First-principles data

With r²SCAN+rVV10, we obtain for amorphous B50Si50 oxynitride with 5% N (remark: a learned potential made the glass) a P-wave velocity VP of 4.84 km/s and a transverse speed of sound of 2.88 km/s.
With r²SCAN+rVV10, we obtain for Si-B-Al-O-N glass (cation ratio Si:B:Al = 57:31:12, N/(N+O) = 0.15) (remark: a learned potential made the glass) a P-wave velocity VP of 6.27 km/s and a transverse speed of sound of 3.64 km/s.
With r²SCAN+rVV10, we obtain for B0.48Al0.29P0.14Si0.09Ox glass (remark: a learned potential made the glass) a P-wave velocity VP of 5.21 km/s and a transverse speed of sound of 3.03 km/s.
With r²SCAN+rVV10, we obtain for amorphous Si91B9 oxynitride with 85% N (remark: a learned potential made the glass) a P-wave velocity VP of 9.61 km/s and a transverse speed of sound of 5.58 km/s.